TaIrAl (space group I4mm, No. 107) / rev-vdW-DF2 / density of states within about 0.2 eV of the Fermi level: 0.608 states/eV per atom / mean Fermi velocity: 4.101 10⁵ m/s
vulcanite copper(II) telluride, ε<sub>biax</sub> = +3% in the (001) plane / r²SCAN+rVV10 / density of states within about 0.2 eV of the Fermi level: 0.399 states/eV per atom / mean Fermi velocity: 6.514 10⁵ m/s / mean in-plane stress, positive in tension: 2.109 GPa
CoPdGe4 (space group R-3m), -1% biaxial strain in the (0001) plane / vdW-DF-cx / density of states within about 0.2 eV of the Fermi level: 0.378 states/eV per atom
BaMgGa (space group P4/nmm, No. 129), lattice parameters set to BaMgSi values / WC / density of states within about 0.2 eV of the Fermi level: 0.747 states/eV per atom
InGeGaTe<sub>3</sub> (space group I4mm, No. 107), ε<sub>biax</sub> = +2% in the (100) plane / HSE06 (remark: doubtful: the average over energy may be far from the value at the Fermi level itself, and can even change the other way) / density of states within about 0.2 eV of the Fermi level: 0.318 states/eV per atom
CaYTeSe (space group R3m, No. 160) / HSE06 / density of states within about 0.2 eV of the Fermi level: 0.356 states/eV per atom / mean Fermi velocity: 6.288 10⁵ m/s
Ti3S2Se4 (space group P3m1), -0.5% biaxial strain in the (0001) plane / r2SCAN / density of states within about 0.2 eV of the Fermi level: 0.207 states/eV per atom
A15 V3Ir (space group Pm-3n) / PBEsol / density of states within about 0.2 eV of the Fermi level: 0.660 states/eV per atom
BaRu<sub>2</sub>AsP (space group I4mm, No. 107) / PBEsol / density of states within about 0.2 eV of the Fermi level: 0.341 states/eV per atom / shear modulus (Hill average): 50.47 GPa / Young's modulus (Hill average): 128.0 GPa / elastic constant C11: 199.4 GPa / elastic constant C12: 84.69 GPa / elastic constant C13: 58.78 GPa
Ga<sub>4</sub>AlN<sub>4</sub>As (space group R3m, No. 160) / PBEsol / density of states within about 0.2 eV of the Fermi level: 0.127 states/eV per atom
MgGa2 (space group Fd-3m) / HSE06 / density of states within about 0.2 eV of the Fermi level: 0.331 states/eV per atom
Sc<sub>2</sub>Ru<sub>3</sub>Ir (space group R-3m, No. 166), lattice parameters set to Sc<sub>2</sub>Fe<sub>3</sub>Ir values / r2SCAN / density of states within about 0.2 eV of the Fermi level: 0.743 states/eV per atom